DFT results

crystal & system & method & remark & result \\
\hline
F-doped amorphous Ga-Zn-O (one F_O, Ga:Zn = 2:1) & O site originally coordinated by two Ga (1.80, 1.84 Å) and one Zn (2.13 Å), Fermi level at the CBM, referenced to ½F2 and ½O2 & HSE06 (relaxed in HSE06) & a learned potential made the glass; not checked against measurements; one site in one model; the ion has left its site, so it's more like an interstitial near a neutral vacancy & formation energy (charge -1) -0.11 eV \\
substrate-free brookite-type TiO2 film ((100) orientation, 6 cation layers) & reference cell for hkl: 9.2 × 5.4 × 5.1 Å, adsorbate loading per face: 1 NH3 per 28 Å² & r2SCAN+rVV10 & not checked against measurements & spacing between cation layers 1 and 2 (counted from the surface, mean of both faces) 2.306 Å; spacing between cation layers 2 and 3 (counted from the surface, mean of both faces) 2.218 Å; spacing between cation layers 3 and 4 (counted from the surface, mean of both faces) 2.345 Å \\
reaction CH3* → CH2* + H* on tetragonal WSi2(112) & - & non-spin-polarized r2SCAN+rVV10//rev-vdW-DF2 & the same calculation in rev-vdW-DF2 missed its lab check; these minima needn't be the lowest & forward barrier from the local minimum just before the transition state 1.528 eV; reverse barrier from the local minimum just after the transition state 0.158 eV \\
reaction NbH3(Cp)* → NbH3* + (Cp)* on Si-terminated NbSi2(10-12) & - & r2SCAN+rVV10//rev-vdW-DF2 & the same calculation in rev-vdW-DF2 missed its lab check; the surface itself rearranges; only an estimate, as no saddle converged & activation barrier from the adsorbed reactant 3.19 eV \\
non-crystalline In–Ga–Zn oxide with [In]:[Ga]:[Zn] = 2:1:2 & In atom (neighbours O at 2.05, 2.07, 2.11 and 2.12 Å; nearest metal Zn at 2.95 Å; 2.16 Å from the defect) at an O vacancy (charge +1; the missing O was bonded to 3 In; nearest metals In at 2.1 Å, In at 2.2 Å, In at 2.6 Å, In at 3.3 Å and Zn at 3.5 Å) & DFT (r2SCAN) & not checked against measurements; a learned potential made the glass; this method's Ga and In couplings were 30 to 70% too small in two measured radicals; the isotropic part lacks core polarization; this form is never the stable one in HSE06 & isotropic ¹¹⁵In hyperfine coupling 439 MHz; principal ¹¹⁵In hyperfine value (smallest in size) 423 MHz; principal ¹¹⁵In hyperfine value (middle in size) 424 MHz; principal ¹¹⁵In hyperfine value (largest in size) 471 MHz \\
acetylacetone (enol) adsorbed on 4H-SiC(0001), with one OH on each top Si atom & molecular adsorption, coverage 1.02 nm⁻² & RPBE-D3//r2SCAN+rVV10 & not checked against measurements; an idealized termination & adsorption energy (negative if bound) -0.52 eV \\
antipolar orthorhombic (Pbca) HfO2 doped with 6.25 cat.% Bi, charge-compensated by oxygen vacancies on 1.56% of the O sites & relaxed lattice parameters and positions (zero stress), one Hf30Bi2O63 SQS, no configurational averaging & r2SCAN+rVV10 & not checked against measurements & computed band gap (counting any defect levels) 2.86 eV \\
indium gallium oxide (amorphous, 3 In per 1 Ga) & O atom (bonded to 3 In and 1 Ga; 2.73 Å from the defect) at an O vacancy holding one H (charge -1; as H on metal; the missing O was bonded to 2 In and 2 Ga; nearest metals Ga at 2.0 Å, In at 2.2 Å, In at 2.4 Å, Ga at 2.5 Å and Ga at 3.3 Å) & DFT (r2SCAN) & not checked against measurements; a learned potential made the glass; it may ionize in a larger cell; metals trap two of the electrons, and in HSE06 such forms are almost never as stable as charge +1; includes a lasting rearrangement of the glass; without the cell's charged background, about 0.2 eV higher per unit of positive charge; with the core hole its sign may differ & initial-state O 1s binding-energy shift (relative to its element's mean in the defect-free film) 0.59 eV; initial-state O 1s binding-energy shift (relative to the same atom without the defect) 0.58 eV \\
dried amorphous SiO2 surface with strained, exposed Si and a free OH density of 1.4 nm⁻² & C atom (in C2H6Al; bonded to 3 H and Al; one of 2 alike) of reacted AlMe3 (split into C2H6Al (on O) and CH3 (on Si)), adsorption density 0.69 nm⁻² & r2SCAN ΔSCF on r2SCAN+rVV10 geometries & not checked against measurements; one small patch, and a learned potential made the glass; the surface is metastable, as it has a lower form; other products may be lower & core-level C 1s binding-energy shift (relative to C bonded to 3 H and Al in gaseous AlMe3) -0.52 eV; initial-state part of the C 1s shift (relative to C bonded to 3 H and Al in gaseous AlMe3) 0.23 eV; final-state (screening) part of the C 1s shift (relative to C bonded to 3 H and Al in gaseous AlMe3) -0.75 eV \\
Cl2 adsorbed on bare Rh(111) & coverage 1.01 per nm², reacted: split into 2 × Cl (on Rh), 1 Cl-Cl bond opened & RPBE & the same calculation in r2SCAN+rVV10 missed its lab check & reactive adsorption energy from the gas (negative if exothermic) -3.39 eV \\
bare Ir(111) & C atom (bonded to 2 H and C, and to Ir of the surface) of intact adsorbed AlEt3, coverage 0.98 per nm² & PBEsol ΔSCF on r2SCAN+rVV10 geometries & its lab check passed, but had no case like this; partly dissociated, with a bond stretched by over 18% & core-level C 1s binding energy (from the Fermi level, calibrated to one measured line) 284.03 eV \\
second intermediate in the aqueous cleavage of the Si-O bond of Si(OH)F2-OSiH3 (a cluster model of SiO2) by water (helped by acetic acid) & 3 further explicit waters, etchant at 1 mol/L, associative path; at this point: adduct & ωB97M-V/SMD//B3LYP-D4 & - & Si-O Wiberg bond order (bond to the leaving group) 0.63; intrinsic atomic orbital charge on the central Si 1.94 e; intrinsic atomic orbital charge on the leaving O -1.01 e \\
wurtzite ZnO & interstitial Cu, net charge +1 per defect, number density 1 x 10^20/cm^3, scattering by free charge carriers excluded & r2SCAN + T-matrix and Boltzmann transport & this method missed its lab check on dopants that give free carriers; the defect's scattering is probably a little low; the longest shear waves are probably too slow & mean phonon-defect scattering rate from the force-constant change alone (0.5 THz) 0.050 ns⁻¹; mean phonon-defect scattering rate from the force-constant change alone (1 THz) 0.73 ns⁻¹ \\
neutral Ne atom interacting with a neutral Zr atom in vacuum & lowest state found, referenced to the free atoms & scalar-relativistic r2SCAN & not checked against measurements & interaction energy (0.5 Å apart) 830.0 eV; interaction energy (0.6 Å apart) 472.5 eV; interaction energy (0.7 Å apart) 270.9 eV \\
diamond cubic Si & interstitial F, net charge -1 per defect, number density 1 x 10^20/cm^3, scattering by free charge carriers excluded & PBEsol (partly with r2SCAN force constants) + T-matrix and Boltzmann transport & the same calculation in r2SCAN missed its lab check on dopants that give free carriers & mean phonon-defect scattering rate from the force-constant change alone (1 THz) 0.039 ns⁻¹; mean phonon-defect scattering rate from the force-constant change alone (1.5 THz) 0.25 ns⁻¹; mean phonon-defect scattering rate from the force-constant change alone (2 THz) 1.3 ns⁻¹; mean phonon-defect scattering rate from the force-constant change alone (3 THz) 130 ns⁻¹; mean phonon-defect scattering rate from the force-constant change alone (4 THz) 72 ns⁻¹; mean phonon-defect scattering rate from the force-constant change alone (6 THz) 51 ns⁻¹ \\
amorphous Al2O3 film surface with an areal OH density of 7.2/nm² & reaction [C2H3O2]* + Hf(NMe2)4 → NMe2* + [C2H3O2]Hf(NMe2)3* (Hf(NMe2)4 = tetrakis(dimethylamido)hafnium) at a full inhibitor layer of acetic acid (bound by AcOH + OH* → C2H3O2* + H2O; 5.4 per nm²), less one molecule per cell,, 1.11 nm² supercell, gas pressure 10 Pa & transition-state theory on HSE06-D3(BJ)//r2SCAN+rVV10 & not checked against measurements; in the adsorbed product the ligand only bridges to the surface; one patch of a glass that a learned potential made; the reference layer relaxed to a lower form; the slab has a lower form; with estimated vibrations & log10 of the reverse rate constant in s⁻¹ (250 °C) -1.6 \\